Q: What does harmonic transition-state theory on rev-vdW-DF2 give for the reaction AlFI2* → AlFI* + I* on Al-terminated NiAl(100) (remark: this method missed its lab check on barriers; no saddle, as the path falls straight to the products)?
A: The 200 °C forward rate constant, log10(k/s⁻¹) is 13.0, the 300 °C forward rate constant, log10(k/s⁻¹) is 13.1, the 400 °C forward rate constant, log10(k/s⁻¹) is 13.0, the log10 k<sub>b</sub> (s⁻¹ per site, unit coverages) at 300 °C is 11.3 and the reactive sticking coefficient at 300 °C (log10) is 0.0.